DFT results

Q: What does rev-vdW-DF2 give for Sn3Br2I4 (P-3m1) (at 4 GPa)?
A: The volume per atom is 33.0 A^3/atom.